Computed values

We ran r2SCAN+rVV10 on Bi substituting for Se (Bi$_{\mathrm{Se}}$) (site 2 of 3) in Pt$_{3}$SSe$_{5}$ (space group R3) (20% Bi) and found that its average DOS within approximately ±0.4 eV of the Fermi level is 0.276 states/eV per atom.